Computed values

Calculations on an O atom (neighbours Ga at 1.94 Å (which has 3 O), Zn at 1.94 Å (5 O), In at 2.18 Å (6 O), In at 2.20 Å (6 O); 3.75 Å from the defect) at an O vacancy holding one H (charge -1; as H on metal; the missing O was bonded to 1 In, 2 Ga and 1 Zn; nearest metals Ga at 2.0 Å, Zn at 2.0 Å, Ga at 2.2 Å, In at 2.4 Å and Zn at 3.3 Å) in amorphous form of InGaZnO4 with r2SCAN ΔSCF (remark: not checked against measurements; a learned potential made the glass; it may ionize in a larger cell; metals trap two of the electrons, and in HSE06 such forms are almost never as stable as charge +1; without the cell's charged background, about 0.2 eV higher per unit of positive charge) yield a core-level O 1s binding-energy shift (relative to its element's mean in the defect-free film) of -0.35 eV.